low-temperature orthorhombic NaCN (#59), (001) surface, 9.7-Å-thick slab | HISS | ionization potential (IP) 8.78 eV
SiSe2 (#115), freestanding sheet, 3 layers thick | r²SCAN+D3(BJ) | ionization potential (IP) 5.08 eV
NiTaO4 (#109), (110) surface, 4.6-Å-thick slab | r²SCAN | ionization potential (IP) 7.64 eV
CuAlTe2 (Pm), sheet, 2 layers | HISS | ionization potential (IP) 5.24 eV
AgAlO2 (P63/mmc), (10-10) surface, 7.5 Å film | HISS | ionization potential (IP) 6.22 eV
MgCu2Se2, film, in (11-20) orientation,, ≈8-Å-thick layer with the outermost Se substituted by S, indices in the ordered crystal's lattice basis | DFT-LDA | ionization potential (IP) 5.03 eV
ordered InAs0.2Sb0.8 (#82), (100) surface, 5.1-Å-thick slab | GGA-PBEsol | ionization potential (IP) 4.42 eV
RbCrF6 (#148), (11-20) surface, 7.5-Å-thick slab | rMS-RPBEl | ionization potential (IP) 7.78 eV
NaCl-type LiI, (110) surface, 6.3-Å-thick slab | r²SCAN | ionization potential (IP) 5.79 eV [experiment: LiI (Fm-3m): ionisation energy 7.3 eV (photoemission threshold)]
B2 KF, (110) surface, 13.5-Å-thick slab | DFT-LDA | ionization potential (IP) 5.80 eV [experiment: KF (Fm-3m): ionisation energy 10.44 eV (photoelectric threshold)]
defect wurtzite HC2N3, (110) surface, 11.6-Å-thick slab | optB86b-vdW | ionization potential (IP) 6.73 eV
SnPtO4, sheet | HSEsol | ionization potential (IP) 8.62 eV
InBiTe (#62), (010) surface, 6.7-Å-thick slab | r²SCAN | ionization potential (IP) 4.49 eV
Pb4SnS4Se (#8), (010) surface, 8.4-Å-thick slab | HSE03 | ionization potential (IP) 4.78 eV
ordered In0.2Ga0.8P0.2As0.8 (#160), (11-20) surface, 8.1-Å-thick slab | HSE | ionization potential (IP) 5.46 eV
CoCl3 (#162), freestanding sheet, 4 layers thick | HSE | ionization potential (IP) 8.26 eV
ordered W0.5Mo0.5S1.5Se0.5 (#10), freestanding sheet, number of layers: 1 | HSE12s (remark: doubtful) | ionization potential (IP) 5.84 eV
BiAsSe3, sheet | r²SCAN | ionization potential (IP) 5.90 eV
Rb2AgCoCl6 (P-3m1), (10-10) surface, 17.8 Å film | WC | ionization potential (IP) 4.60 eV
ordered Cd0.75Zn0.25S0.25Te0.75 (#160), (11-20) surface, 6.6-Å-thick slab | DFT-LDA | ionization potential (IP) 5.61 eV
MgAg2GeO4 (I-4), (100) surface, 12.5 Å film | r²SCAN | ionization potential (IP) 6.22 eV
Sr2Ca2SbBiO (#107), (100) surface, 4.8-Å-thick slab | GGA-PBEsol | ionization potential (IP) 3.05 eV
Mg2PbS3 (#164), (11-20) surface, 5.7-Å-thick slab | HISS | ionization potential (IP) 5.03 eV
CsSnSe3 (P-1), (100) surface, 11.8 Å film | r²SCAN | ionization potential (IP) 5.30 eV
zincblende CdSe (#216), (110) surface, 4.3-Å-thick slab | r²SCAN | ionization potential (IP) 5.99 eV [experiment: CdSe (wurtzite, P63mc): ionisation energy 6.62 eV ((110) face, photothreshold)]
ordered PbS0.25Se0.5Te0.25 (#123), (110) surface, 9.2-Å-thick slab | HSE | ionization potential (IP) 4.49 eV
RbKC2 (Pnma), (010) surface, 11.4 Å film | HISS | ionization potential (IP) 4.72 eV
InAl2As3 (Pmn21), (100) surface, 8.2 Å film | r²SCAN+D3(BJ)-ATM | ionization potential (IP) 5.51 eV
SnO (Pca21), sheet, 2 layers | rVV10 | ionization potential (IP) 5.20 eV [experiment: SnO (P4/nmm): ionisation energy 4.65 eV (film, p-type, measured in air, photoelectron spectroscopy in air)]
Sr2ZnSb2 (Cmc21), (100) surface, 9.2 Å film | HSE | ionization potential (IP) 3.97 eV
BaCaTe4 (P4/nbm), (100) surface, 6.9 Å film | GGA-PBEsol | ionization potential (IP) 5.03 eV
ordered Mg0.25Cd0.75Se0.75Te0.25 (#156), (11-20) surface, 4.4-Å-thick slab | HSE | ionization potential (IP) 6.44 eV